{"compound": "interstitial O solute at the asymmetric 53° boundary with planes (12 -10 -2 3) and (-4 -6 10 13) in hcp Ru", "system": "stability rank 12 (of 161 sites, from the most stable down) by ML interatomic potential, 0.77 solute atoms per nm² of area", "method": "DFT-PBEsol", "remark": "not checked against measurements; it moved off that site as it relaxed", "segregation energy E_seg, referenced to the lowest-energy site in bulk Ru (negative means segregation is favorable) [eV]": -2.64}